formula	case	theory	remark	resonance frequency for phonon scattering [THz]
4H-SiC	substitutional F impurity at the C site, polytype 4H, h site of the C sublattice, charge q = +1, relaxed geometry with off-site F	HSE06 (partly with r2SCAN force constants) + T-matrix	not checked against measurements; the defect's scattering is probably a little low; a weak resonance can come from the cell's size; from a small supercell, whose images affect the defect strongly	4.1
diamond (C)	Na substitutional, defect charge +1, spin magnetic moment 2 μB	HSE06 (partly with r2SCAN force constants) + T-matrix	not checked against measurements; leaves out scattering by the defect's spin or reorientation; rough, as its spin state depends on the k-points	6.2